Simulation summary

compound  symmetry  system  theory  remark  result
free-standing hexagonal BN monolayer with one N atom replaced by Au  -  -  r²SCAN+rVV10  not checked against measurements  formation energy when neutral (from fcc Au and N2 gas) 8.14 eV
the reaction CH2CC* → CHCC* + H* on Cu(111)  -  -  r²SCAN+rVV10//rev-vdW-DF2  not checked against measurements  reaction energy relative to isolated adsorbed species, without coadsorbate interactions 0.65 eV
bare TiN(100) surface  -  reaction Hthd → thd* + H* (by O-H scission, with the H going to the surface's N; Hthd = 2,2,6,6-tetramethyl-3,5-heptanedione (enol)), 1.78 nm² periodic slab model  optB88-vdW//r²SCAN+rVV10  not checked against measurements  energy of the adsorbed products relative to the separated reactants -1.94 eV
surface decomposition of HCO* to CH* + O* on the Al termination of Al3Ta(110)  -  -  harmonic transition-state theory on RPBE//rev-vdW-DF2  -  lg(k_fwd/s⁻¹) at 200 °C 12.2; lg(k_fwd/s⁻¹) at 300 °C 12.4; lg(k_fwd/s⁻¹) at 400 °C 12.5; 300 °C reverse rate constant per site at unit coverages, log10(k/s⁻¹) -1.4
a-SiO2 (4.1 OH/nm²)  -  reaction O-H* + MoCl5 → O-MoCl4* + HCl at a full inhibitor layer of ethanol (bound by EtOH + OH* → C2H5O* + H2O; 3.4 per nm²), less one molecule per cell,, 1.45 nm² periodic slab model  r²SCAN+rVV10  not checked against measurements; one patch of a glass that a learned potential made; the slab has a lower form  reaction energy between isolated reactants and isolated products -0.56 eV
cristobalite-like germanium diselenide  I-42d  Cr(Ge) center  r²SCAN+rVV10  -  QTAIM charge of the Cr atom with the defect in the +1 charge state 1.20 e; QTAIM charge of the Cr atom with the defect in the 0 charge state 1.21 e; QTAIM charge of the Cr atom with the defect in the -1 charge state 1.19 e; QTAIM charge of the Cr atom with the defect in the -2 charge state 1.07 e
amorphous InGaZnO4  -  O atom (bonded to 1 In and 3 Zn; 3.08 Å from the defect) at interstitial H (charge +1; as a hydroxyl; nearest metals Ga at 2.5 Å, In at 2.6 Å, In at 2.7 Å, In at 2.9 Å and Ga at 2.9 Å)  HSE06 on r²SCAN geometries  such values missed their lab check; a learned potential made the glass; includes a lasting rearrangement of the glass  ¹⁷O quadrupole coupling C_Q (eQV_zz/h) -1.15 MHz
a-HfO2 (6.7 OH/nm²)  -  tricarbonyl(trimethylenemethane)ruthenium adsorbed on a full inhibitor layer of trimethoxy(propyl)silane (bound by Si(nPr)(OMe)3 + H* → SiC5H13O2* + CH4O; 2.5 per nm²), less one molecule per cell,, A = 1.19 nm², P = 10 Pa  transition-state theory on HSE06-D3(BJ)//r²SCAN+rVV10  not checked against measurements; one patch of a glass that a learned potential made; with estimated vibrations  lg θeq for molecular adsorption at 250 °C, with no reactions considered -7.2
Cl⁻ formation from gaseous TiCl2Br2 by electron-induced ion-pair dissociation, leaving TiClBr2⁺  -  -  CCSD(T)//ωB97X-D3(BJ)  not checked against measurements; some of this molecule's thresholds have a large triples correction  thermodynamic threshold energy at 0 K 9.08 eV
one Ti-for-Al substitution 4.7 Å deep in θ-CuAl2(001) with Al termination  -  -  rev-vdW-DF2  -  perpendicular height of titanium measured from the outermost atoms of the clean surface -4.70 Å; deviation of the titanium atom from the regular lattice position 0.13 Å; shortest Ti–Cu distance 2.64 Å; shortest Ti–Al distance 2.72 Å; net charge on titanium (Bader partitioning) 1.00 e; max. host atom displacement 0.16 Å
the gas-phase dissociation TeH(SMe) → Te(SMe) + H  -  -  ωB97M-V//ωB97X-D3(BJ)  not checked against measurements  bond dissociation energy D_0 2.53 eV
In-Ga-Zn oxide (amorphous, 1:2:1 metal atomic ratio)  -  Ga atom (bonded to 5 O; 3.87 Å from the defect) at an O vacancy holding two H (charge 0; as two H on metals; the missing O was bonded to 3 In; nearest metals In at 2.1 Å, In at 2.1 Å, In at 2.1 Å, Ga at 3.2 Å and Zn at 3.7 Å)  r2SCAN meta-GGA  not checked against measurements; a learned potential made the glass; with the core hole its sign may differ  initial-state Ga 1s binding energy relative to the average for gallium in the defect-free film 0.18 eV; Ga 1s BE shift (initial state only, same atom, defective minus pristine) -0.08 eV
gaseous Ru(OMe)3⁻  -  triplet, anion of: trimethoxoruthenium  ωB97X-D3(BJ)  a ground state's spin is unsure  shortest Ru–O bond length (central atom to ligand) 1.937 Å; maximum centre-to-ligand Ru–O distance 1.963 Å; smallest oxygen–ruthenium–oxygen angle 99 °; largest angle subtended at Ru by two O atoms 161 °
Co (0001) surface, no adsorbates  -  etch step XeF2(g) → F (on 3 Co) + XeF (on 2 Co) (XeF2 breaking its Xe-F bond), in-plane supercell area: 0.84 nm2  rev-vdW-DF2//r²SCAN+rVV10  not checked against measurements  ΔE from the separated reactants to the product -2.31 eV
gas-phase bond fission of FeCl(CO)2 yielding Fe(CO)2 + Cl  -  -  PBE0-D3(BJ)//ωB97X-D3(BJ)  not checked against measurements; the double hybrid and the other functionals disagree; a ground state's spin is unsure  bond dissociation energy D_0 4.23 eV
gas-phase ion-pair formation e⁻ + Sc(OMe)2 → Sc(OMe)⁺ + OCH3⁻ + e⁻  -  -  r²SCAN-D4//ωB97X-D3(BJ)  not checked against measurements  thermodynamic threshold energy at 0 K 9.12 eV
acid hydrolysis of the Ge–F bond in Ge(OH)3-F by aqueous H3O⁺  -  plus 3 explicit H2O, etchant conc. 1 M, proceeding associatively  B3LYP-D4/C-PCM  this method missed its lab check; probably too high, as the hydronium must stay beside the bond  Gibbs free energy increase at 25 °C between the two points that define the ωB97M-V barrier 64.6 kJ mol⁻¹
gas-phase reaction MoCl5(AsH3) → MoCl5 + AsH3  -  -  a collision-limit estimate on ωB97M-V//PBE0-D3(BJ)  not checked against measurements; at the collision or kT/h limit  log₁₀ of the upper-bound high-pressure-limit rate coefficient in s⁻¹ at 400 °C 13.1
SiCl3N(C(CH3)(NCH3))(CH3) adsorbed on the nickel-terminated (100) surface of δ-phase Ni2Si (indexed with b < a < c)  -  -  optB88-vdW//rev-vdW-DF2  the same calculation in rev-vdW-DF2 missed its lab check on binding energies; a lower, chelated state may have been missed; some starts fell apart, so it may be short-lived  harmonic Gibbs free energy of adsorption at 10 Pa and 200 °C -0.04 eV; harmonic Gibbs free energy of adsorption at 10 Pa and 300 °C 0.27 eV; harmonic Gibbs free energy of adsorption at 10 Pa and 400 °C 0.58 eV
Pca2₁ Hf0.5Zr0.5O2 with 6.25% Y on cation sites and 3.12% F on anion sites  -  no applied stress, one quasirandom Hf15Zr15Y2O62F2 supercell, single-domain homogeneous reversal by way of the T phase (P4_2/nmc)  r²SCAN+rVV10  -  average displacement of the anions with respect to the cations 0.562 Å; mean effective charge of an anion over its switching displacement -1.89 e
a Ga dangling bond (backed by three N) near the interface of SiO2 on the polar faces of GaN  -  0.7 Å into the GaN from interface 1, the Ga face, (0001), of GaN against SiO2, total charge 0, reaction: Ga-H + HF → Ga-F + H2  r2SCAN meta-GGA  one path at one site in one model; the H2 is bound to the site; an end point may not be fully relaxed; the path dips below its end; not checked against measurements  final-state energy relative to the isolated neutral passivated site and gas-phase HF -0.88 eV
dinickel boride  I4/mcm  (111) surface orientation, [10-1] transport direction, no grain boundaries, purely diffuse surface scattering  r²SCAN + a Boltzmann size-effect model  not checked against measurements; its bulk resistivity comes from a calculation that missed its lab check  resistivity of a 5 nm wide square wire at 295 K 23.3 micro-ohm cm; resistivity of a 10 nm wide square wire at 295 K 15.7 micro-ohm cm; resistivity of a 20 nm wide square wire at 295 K 11.7 micro-ohm cm
bare Ru(0001)  -  reaction Et* + H* → C2H6 (ligand's removal by adsorbed hydrogen; following C2H6 → Et* + H*), 1.01 nm² cell  RPBE//r²SCAN+rVV10  not checked against measurements  activation energy Ea 0.76 eV; reverse barrier from the adsorbed products 0.83 eV
an isolated pair of neutral O and S atoms  -  lowest electronic state found, relative to the separate atoms  scalar-relativistic PBE0  not checked against measurements  interaction energy at a separation of 0.35 Å 863.9 eV; interaction energy at a separation of 0.4 Å 614.7 eV; interaction energy at a separation of 0.45 Å 452.8 eV; interaction energy at a separation of 0.5 Å 344.3 eV; interaction energy at a separation of 0.6 Å 212.8 eV; interaction energy at a separation of 0.7 Å 123.4 eV
clean Si(001)-2x1, one subsurface Sb just under the site  -  reaction Si2H6(g) → Si2H5* + H* (dissociative adsorption) at the two atoms of one dimer (bare Si and bare Si), 2.36 nm² simulation cell  r²SCAN+rVV10  -  zero-point correction to ΔE_rxn, from the separated reactants to the product 0.04 eV
a-Ta2O5 (4.7 OH/nm²)  -  reaction O-H* + Ru(EtCp)2 → O-Ru(EtCp)* + EtCpH (Ru(EtCp)2 = bis(ethylcyclopentadienyl)ruthenium) at a full inhibitor layer of butanethiol (bound by BuSH + OH* → C4H9S* + H2O; 3.1 per nm²), less one molecule per cell,, A = 1.27 nm², P = 10 Pa  transition-state theory on rev-vdW-DF2//r²SCAN+rVV10  not checked against measurements; one patch of a glass that a learned potential made; the slab has a lower form; with estimated vibrations  Arrhenius activation energy for desorption of the gaseous product at 250 °C 1.01 eV; 250 °C desorption rate constant of the gaseous product, as log10(k/s⁻¹) 9.9
H-capped Si0.5Ge0.5(100)-(2×1) (one H per dimer atom) after uptake of 0.8 HF per nm²  -  in-plane supercell area: 1.23 nm2  rev-vdW-DF2//r²SCAN+rVV10  a rebuilt layer, which a real surface needn't reach; one random arrangement of the alloy; r2SCAN+rVV10 missed its lab check on level shifts  E_vac(modified) − E_vac(unmodified), each relative to the potential deep in the slab 0.07 eV
Si–Sn bond cleavage in SiH2(OH)-SnH3 (a cluster model of SiGeSn) by F⁻ in aqueous solution  -  explicit solvation by 3 extra waters, 1 molar etchant, direct channel, not via an adduct  r²SCAN-D4/SMD//B3LYP-D4  this method missed its lab check; a lower path may exist  Gibbs free energy of activation ΔG‡ at 25 °C for the greatest climb from the reactants or any previously reached minimum 42.6 kJ mol⁻¹; log10 of the Eyring rate constant per bond (s⁻¹) at 25 °C and 1 M etchant 5.3
saddle point for the gas-phase ZrCl4 + CH3OH → Zr(CH3O)Cl3 + HCl protonolysis reaction  -  S = 0 pathway  ωB97X-D3(BJ)  -  forming H–Cl bond length 1.42 Å; Mayer bond order of the incipient H···Cl bond 0.69
breaking of the silicon-silicon bond in SiH2(OH)-SiF3 (a molecular model of silicon) by liquid water  -  extra explicit H2O: 3, medium: pure water, path: associative, not the lowest found  ωB97M-V/SMD//B3LYP-D4  this method missed its lab check; the vibrations don't confirm a saddle  Gibbs free energy of activation ΔG‡ at 25 °C for the greatest climb from the reactants or any previously reached minimum 53.9 kJ mol⁻¹
monoclinic zirconium dioxide  P2_1/c  Vac(Zr)–Vac(O) pair, charge -1, spin 1/2, on the O site with 3 Zr at a mean 2.09 Å, about C1 symmetry, nucleus: O with 2 Zr at 2.15 to 2.22 Å, with the most spin  DD-PBE0 on HSE06 geometries  this charge is never the stable one  ¹⁷O hyperfine coupling (Axx + Ayy + Azz)/3 -39.7 MHz; b(¹⁷O) in A∥ = a + 2b -128 MHz; nuclear quadrupole coupling constant of ¹⁷O -15.2 MHz; spin density integrated over the atom's Voronoi cell 0.882 electrons
alpha-gallium nitride  -  Ti(i) center, charge +3, spin 1/2, about Cs symmetry, nucleus: Ga with 4 N at 1.93 to 2.10 Å, 6.31 Å from the atom with the most spin  r²SCAN on HSE06 geometries  rough, as it's sensitive to the k-mesh; the isotropic part lacks core polarization; in a test radical the isotropic part was over 25% off the all-electron value  A_iso(⁶⁹Ga) 6.88 MHz; axial hyperfine coupling constant b of ⁶⁹Ga (with A∥ = a + 2b) 0.51 MHz